Computed values

At the r2SCAN+rVV10 level, HfS2 (space group P63/mmc) shows a m*_DOS (electrons) of 1.5 mₑ, an effective density of states at the conduction band edge at 300 K of 4.7e+19 cm⁻³, an energy separation to the next conduction band of 0.22 eV, a hole effective mass of 0.71 mₑ, a m_dh* of 3.4 mₑ and a 300 K effective density of valence-band states N_V of 1.6e+20 cm⁻³. According to r²SCAN, Pu2C3-type Yb2C3 has a plasma energy ħω_p of 1.44 eV, a square root of the mean-square Fermi velocity of 1.51 ×10⁵ m/s and a product of resistivity and mean free path of 37.6 ×10⁻¹⁶ Ω m².